harmonic transition-state theory on optB88-vdW//rev-vdW-DF2 predicts that the reaction Mo(Cp)* → Mo(cyclo[CCHCHCHCH])* + H* on Mo(111) (remark: the same calculation in rev-vdW-DF2 missed its lab check on barriers) has a log10 of the forward rate constant in s⁻¹ (200 °C) of 0.8, a log10 of the forward rate constant in s⁻¹ (300 °C) of 2.8, a log10 of the forward rate constant in s⁻¹ (400 °C) of 4.3 and a log10 of the backward rate constant in s⁻¹ (300 °C, per site at unit coverages) of 4.4. harmonic transition-state theory on rev-vdW-DF2 gives the reaction Ru(cyclo[C(CH2)CHCHCHCH])(MeCp)* → Ru(MeCp)* + cyclo[C(CH2)CHCHCHCH]* on Ru(0001) (remark: this method missed its lab check on barriers) a log10 of the forward rate constant in s⁻¹ (200 °C) of 12.6, a log10 of the forward rate constant in s⁻¹ (300 °C) of 12.7, a log10 of the forward rate constant in s⁻¹ (400 °C) of 12.8 and a log10 of the backward rate constant in s⁻¹ (300 °C, per site at unit coverages) of 4.4.